Relaxed structures from a DFT study of the aqueous cleavage of the Ge-Ge bond of Ge(OH)2-Ge on an edge of a ten-atom cage cut from germanium and capped with H, as on a (100) face (a cluster model of germanium) by HF2⁻; 3 further explicit waters

They can include metastable forms and fragments. Learned potentials proposed many of the starting structures.

The reactants' complex (2 F, 10 Ge, 23 H and 5 O atoms, charge -1, singlet), relaxed in B3LYP-D4 in a continuum of water:
40
pbc="F F F"
O -1.808 -0.206 1.458
Ge -0.441 -0.572 0.28
O -0.137 -2.371 0.468
Ge -1.157 -0.012 -1.991
Ge -1.709 2.366 -1.939
Ge 0.227 3.64 -1.168
Ge 2.1 3.242 -2.683
Ge 2.674 0.869 -2.698
Ge 0.747 -0.421 -3.462
Ge 3.336 0.192 -0.448
Ge 1.512 0.624 1.112
Ge 0.876 2.98 1.092
F -2.521 -3.636 0.228
F -3.868 -1.827 0.662
O 0.239 -2.933 3.149
O -0.989 -0.561 4.015
O -1.986 -4.627 2.734
H -2.62 -0.706 1.216
H -1.329 -0.39 3.097
H -2.381 -0.879 -2.38
H -2.116 2.843 -3.355
H -2.925 2.604 -1.012
H -0.13 5.151 -1.169
H 1.731 3.706 -4.114
H 3.326 4.08 -2.242
H 3.862 0.627 -3.668
H 0.384 -0.015 -4.912
H 1.08 -1.933 -3.485
H 3.709 -1.31 -0.414
H 4.591 0.983 -0.007
H 1.844 0.13 2.542
H -0.286 3.214 2.087
H 2.066 3.849 1.57
H -3.252 -2.689 0.445
H -0.965 -2.881 0.294
H 0.203 -2.742 2.18
H -0.142 -2.12 3.553
H -0.319 0.125 4.159
H -2.215 -4.319 1.83
H -1.21 -4.072 2.976

The products' complex (2 F, 10 Ge, 23 H and 5 O atoms, charge -1, singlet), relaxed in B3LYP-D4 in a continuum of water:
40
pbc="F F F"
O -1.931 0.33 3.303
Ge -1.436 0.578 1.601
O 0.215 -0.033 1.35
Ge -3.042 -0.168 -0.067
Ge -2.482 -2.49 -0.575
Ge -0.576 -2.732 -2.08
Ge -0.823 -1.24 -3.994
Ge -0.918 1.075 -3.234
Ge -2.967 1.381 -1.95
Ge 1.054 1.667 -1.913
Ge 2.574 -0.215 -1.601
Ge 1.587 -2.366 -1
F -1.218 2.392 1.554
F 1.982 0.711 3.119
O 1.367 3.212 2.432
O 3.923 -0.823 2.227
O 0.197 0.559 4.998
H -1.175 0.43 3.941
H 0.47 3.055 2.084
H -4.384 -0.078 0.697
H -2.24 -3.237 0.758
H -3.737 -3.115 -1.231
H -0.609 -4.202 -2.582
H -2.107 -1.588 -4.786
H 0.372 -1.433 -4.96
H -0.987 2.018 -4.465
H -4.21 1.088 -2.824
H -3.104 2.823 -1.41
H 0.635 2.278 -0.563
H 1.834 2.77 -2.675
H 3.305 -0.426 -2.952
H 1.483 -2.54 0.529
H 2.555 -3.468 -1.504
H 3.852 -0.756 1.263
H 3.674 0.174 -0.579
H 1.665 2.31 2.699
H 3.198 -0.238 2.568
H 0.879 0.254 2.035
H 0.191 1.411 5.46
H 0.932 0.631 4.329

An intermediate (2 F, 10 Ge, 23 H and 5 O atoms, charge -1, singlet), relaxed in B3LYP-D4 in a continuum of water:
40
pbc="F F F"
O 0.306 -2.617 -1.651
Ge 0.333 -1.5 -0.185
O -0.439 -0.005 -1.648
Ge -1.697 -1.162 1.139
Ge -2.4 1.162 0.9
Ge -0.532 2.641 1.44
Ge 0.102 2.231 3.764
Ge 0.855 -0.079 4.014
Ge -1.011 -1.554 3.451
Ge 2.813 -0.419 2.589
Ge 2.222 -0.008 0.254
Ge 1.447 2.298 0.048
F 0.993 -2.965 0.861
F 0.877 0.568 -3.763
O -2.693 -0.75 -2.997
O -1.174 -0.104 -5.175
O 2.123 -1.748 -3.592
H 0.555 -3.502 -1.339
H 0.138 0.228 -2.438
H -2.806 -2.153 0.699
H -2.958 1.441 -0.515
H -3.552 1.455 1.897
H -0.999 4.116 1.29
H -1.102 2.501 4.702
H 1.227 3.209 4.191
H 1.263 -0.328 5.493
H -0.628 -3.038 3.668
H -2.188 -1.252 4.413
H 3.923 0.568 3.034
H 3.385 -1.845 2.773
H 3.408 -0.311 -0.695
H 1.173 2.679 -1.425
H 2.56 3.253 0.554
H -1.467 0.668 -5.681
H -1.303 -0.286 -2.041
H -3.402 -0.101 -2.874
H -0.358 0.198 -4.675
H -2.256 -0.499 -3.851
H 1.724 -0.851 -3.721
H 1.536 -2.141 -2.91

An intermediate (2 F, 10 Ge, 23 H and 5 O atoms, charge -1, singlet), relaxed in B3LYP-D4 in a continuum of water:
40
pbc="F F F"
O 0.685 2.535 0.647
Ge 1.32 2.01 -0.952
O 0.086 2.524 -2.19
Ge 2.326 -0.202 -1.255
Ge 3.299 -0.887 0.888
Ge 2.087 -2.647 2.077
Ge 1.184 -4.218 0.441
Ge -0.534 -3.067 -0.861
Ge 0.686 -1.617 -2.394
Ge -2.075 -1.821 0.58
Ge -0.962 -0.048 1.927
Ge 0.261 -1.658 3.375
F -0.665 4.825 -2.263
F 2.475 3.351 -1.235
O -2.159 1.141 -2.04
O -1.411 4.335 0.44
O -3.291 2.354 0.127
H 0.22 1.768 1.092
H -0.745 1.954 -2.159
H 3.461 0.172 -2.244
H 4.74 -1.343 0.54
H 3.438 0.391 1.75
H 3.153 -3.37 2.95
H 2.295 -4.773 -0.487
H 0.577 -5.441 1.177
H -1.274 -4.103 -1.757
H -0.226 -0.701 -3.242
H 1.519 -2.461 -3.392
H -2.849 -2.932 1.362
H -3.154 -1.257 -0.399
H -2.209 0.139 2.914
H 0.941 -0.986 4.61
H -0.512 -2.868 3.993
H -0.332 3.863 -2.244
H -1.997 0.208 -1.832
H -2.602 1.516 -1.234
H -1.28 4.695 -0.457
H -0.631 3.741 0.561
H -3.2 1.787 0.909
H -2.645 3.092 0.276
